DFT results

According to r²SCAN, Sc3Pt3Si2 (Cmcm) has a shear modulus of elasticity of 39 GPa and a Young's modulus E of 106 GPa.
According to r²SCAN+rVV10, Zn2CrS4 (Pmn21) has a net spin moment of 0.00 μB per atom.
At the r²SCAN level, the (010) surface of HfZn3 (Cmcm) shows an E_surf of 1.54 J m-2.
At the r²SCAN level, TiSr2SiO6 (P-1, #2) (non-spin-polarized) shows an atomic volume of 13.0 A^3/atom.
At the HSE level, TiAg2F6 (P4_2/mnm, #136) shows a calculated band gap of 4.22 eV.
According to r²SCAN+rVV10, TiRhS3 (R-3, #148) has a net spin moment of 0.00 μB per atom.
At the r²SCAN level, L12 PdNi3 shows a K0 of 206 GPa.
At the r²SCAN+rVV10 level, the (110) face of Sn3Pb5TiRb2Cs10S4 (P-1, #2) shows an E_surf of 0.19 J m-2.
At the r²SCAN level, ordered Ba0.5Ca0.5S (R-3m, #166) shows an atomic volume of 27.9 A^3/atom.
At the r²SCAN+rVV10 level, SnAlN (Pmn2_1, #31) shows a mass density of 5.64 g/cm^3, a cohesive energy of 4.94 eV per atom and a Fermi-level density of states of 0.177 per eV per atom.
At the r²SCAN+rVV10 level, Bi3SbTe6 (R-3m) shows a calculated band gap of 0.50 eV.
According to r²SCAN, LiSi3N4 (Cm, #8) has a calculated Eg (direct) of 3.84 eV.
At the r²SCAN+rVV10 level, RhCo2Sb3 (Pmn2_1, #31) (remark: the magnetic order is undecided) shows a maximum on-site magnetic moment of 1.99 μ_B, a net magnetization of 0.30 T, a spin polarization ratio at the Fermi energy (absolute value) of 30 % and a min(E_non-FM) − EFM of 0.0 meV per magnetic atom.
According to r²SCAN, Nb3C (C2/m) has a mass density of 7.97 g/cm^3, an energy relative to the most stable decomposition products of 40 meV/atom, a cohesive energy of 7.13 eV per atom and a Fermi-level density of states of 0.53 per eV per atom.
At the r²SCAN level, Ti2Pb3O7 (I4/mmm, #139) shows a net spin moment of 0.00 μB per atom.
At the r²SCAN level, Zn2GeO3 (R3c, #161) shows a net spin moment of 0.00 μB per atom.